DFT results

[HSE06] orthorhombic GeN2OSi (Pmm2, No. 25), neutral Va_Ge, 40-atom supercell, elemental reference states: formation energy = 10.1 eV
[optPBE-vdW] LaNi6Si4 (P-6m2), neutral H interstitial, 33-atom cell, from the pure elements (remark: doubtful: it includes the strain energy of another functional's geometry): formation energy = 0.8 eV
[optB88-vdW] rhombohedral InMg2N (R-3m, No. 166), neutral Mg_In, 28-atom supercell, elemental reference states (remark: doubtful: it includes the strain energy of another functional's geometry): formation energy = 0.1 eV
[r2SCAN] monoclinic C3Se2Y6 (C2/m, No. 12), neutral Va_C (site 2 of 2), 33-atom supercell, elemental reference states: formation energy = 1.7 eV
[PBEsol] monoclinic O8P2SrV (C2/m, No. 12), neutral Va_O (site 3 of 3), 48-atom supercell, elemental reference states: formation energy = 4.4 eV
[PBEsol] monoclinic Au2Pd5Zn2 (C2/m, No. 12), neutral Va_Pd (next to 2 Au, 6 Pd and 4 Zn), 36-atom supercell, elemental reference states: formation energy = 1.1 eV
[HSE06] triclinic BBaS3 (P1, No. 1), neutral Va_S (site 1 of 6), 30-atom supercell, elemental reference states: formation energy = 2.2 eV
[r2SCAN+D4] Ga6PSb5 (Pmm2), neutral Sb interstitial, 24-atom cell, from the pure elements (remark: doubtful): formation energy = 3.6 eV
[rev-vdW-DF2] tetragonal GaMgPd5 (P4/mmm, No. 123), neutral Va_Pd (11-fold site), 28-atom supercell, elemental reference states (remark: doubtful: it includes the strain energy of another functional's geometry): formation energy = 0.9 eV
[HSE06] monoclinic C4NZr5 (C2/m, No. 12), neutral Va_C (site 1 of 2), 30-atom supercell, elemental reference states (remark: doubtful: it includes the strain energy of another functional's geometry): formation energy = 1.6 eV
[HSE06] Ti5Mo3C2N2 (C2), neutral N vacancy, 36-atom cell, from the pure elements (remark: doubtful: it includes the strain energy of another functional's geometry): formation energy = 3.8 eV
[PET-OMat-S+D3(BJ) (machine-learned potential)] triclinic Sb3ScSe6 (P1, No. 1), neutral Sc_Sb (site 3 of 3), 30-atom supercell, elemental reference states: formation energy = -3.6 eV
[vdW-DF2] tetragonal Mg4Pt5Y (P4/mmm, No. 123), neutral Pt_Mg (10-fold site), 40-atom supercell, elemental reference states (remark: doubtful: it includes the strain energy of another functional's geometry): formation energy = 1.7 eV
[r2SCAN+SOC] tetragonal AsSi5Y8 (I-4, No. 82), neutral Va_Si (site 2 of 2), 28-atom supercell, elemental reference states (remark: doubtful: it includes the strain energy of another functional's geometry): formation energy = 2.8 eV
[PBEsol] tetragonal C3Si7 (I-4m2, No. 119), neutral Va_Si (site 3 of 4), supercell of 50 atoms, under carbon-rich conditions: formation energy = -3.9 eV
[r2SCAN+SOC] triclinic AgPRb2S4 (P-1, No. 2), neutral Va_Rb (7-fold site), 32-atom supercell, elemental reference states (remark: doubtful: it includes the strain energy of another functional's geometry): formation energy = 3.6 eV
[MS0] hexagonal B2Cr (P63/mmc, No. 194), neutral Va_B (site 2 of 3), supercell of 48 atoms, under boron-rich conditions (remark: doubtful: it includes the strain energy of another functional's geometry): formation energy = 1.5 eV
[r2SCAN+D3(BJ)] trigonal F6Rb2Tc (P-3m1, No. 164), neutral Va_F, 27-atom supercell, elemental reference states: formation energy = 4.7 eV
[r2SCAN] orthorhombic La2Pt5Zn5 (Pmmm, No. 47), neutral Va_Pt (next to 4 Pt and 4 Zn), 24-atom supercell, elemental reference states: formation energy = 1.9 eV
[PBEsol] Ta11Nb (C2/m), neutral Ta vacancy (site 3 of 5), 36-atom cell, Ta-rich: formation energy = 3.3 eV
[MACE-MPA-0 (machine-learned potential)] tetragonal Al2Cu2IrPtTi2 (P-4m2, No. 115), neutral Va_Pt, 32-atom supercell, elemental reference states (remark: doubtful: it relaxed to a cell whose proportions differ from the given one's by over 8%): formation energy = 3.2 eV
[SevenNet-0 (machine-learned potential)] tetragonal Bi5Sr8Zn (I-4, No. 82), neutral H_i, 28-atom supercell, elemental reference states: formation energy = -0.4 eV
[MACE-MPA-0 (machine-learned potential)] cubic Cu3Gd3Sb4 (I-43d, No. 220), neutral Sb_Cu, 40-atom supercell, elemental reference states: formation energy = 1.7 eV
[PBEsol] orthorhombic Al3Nb12Sn (Pmmm, No. 47), neutral Va_Nb (site 2 of 5), 32-atom supercell, elemental reference states: formation energy = 2.1 eV